Calculated properties

Rh(hfac)(CO)2 adsorbed on Rh(211) precovered with 5.6 NH per nm², 1.78 nm² cell, hfac: hexafluoroacetylacetonate / RPBE//rev-vdW-DF2 (remark: the same calculation in rev-vdW-DF2 missed its lab check on clean surfaces; it binds differently on the clean surface) / adsorption energy relative to that on the clean surface (positive = destabilized): 1.76 eV
HCOOH/Ru(0001) precovered with dmpd at a density of 1.3 nm⁻², 1.59 nm² cell, dmpd: 2,4-dimethylpentadienyl / rev-vdW-DF2 (remark: this method missed its lab check on clean surfaces; the clean surface's cell may differ in width) / adsorption energy relative to that on the clean surface (positive = destabilized): 0.05 eV
O-precovered Mo(110) (11.4 O per nm²) with adsorbed Mo(C$_{6}$H$_{6}$), 1.75 nm² of surface per periodic cell / r2SCAN+rVV10//rev-vdW-DF2 (remark: the same calculation in rev-vdW-DF2 missed its lab check on clean surfaces; the layer rearranges into a higher form than its reference, and a lower one may exist; an adsorbate's ring lies on the surface, and has nearly left its metal; the layer has a lower arrangement that the search missed; the clean surface was searched harder than the layer; the clean surface's cell may differ in width; it binds differently on the clean surface) / adsorption energy relative to that on the clean surface (positive = destabilized): 1.15 eV
MeCp-precovered Ir(211) (1.6 ligands/nm²) with adsorbed CH$_{3}$O, 1.82 nm² of surface per periodic cell / r2SCAN+rVV10//rev-vdW-DF2 (remark: the same calculation in rev-vdW-DF2 missed its lab check on clean surfaces; the clean surface's cell may differ in width) / adsorption energy relative to that on the clean surface (positive = destabilized): 0.14 eV